An atomically thin sheet of Ti2S2SeTe (lattice fixed to that of Zr2S2SeTe) was studied in DFT (PBE), where its mean distance to the nearest neighbour equals 2.544 Å, its height between the outermost atoms equals 2.999 Å and its mean distance from the Ti site to its 6 nearest neighbours equals 2.609 Å.